Formula, Symmetry, System, Theory, Remark, Cleaving energy [J/m2]
Bi3Sb3S4Te5, P1, "sheet, 2 layers", PET-OMAD-S+D3(BJ) (machine-learned potential), doubtful, 0.69
InGaS2Se, Cmc21, "sheet, 1 layer", r2SCAN+D3(BJ), -, 0.29